Simulation summary

Task: estimate the DFT (LDA) result for the (001) surface of ZrCoGa2 in Cmcm (9.5 Å film).
Answer: work function φ 4.48 eV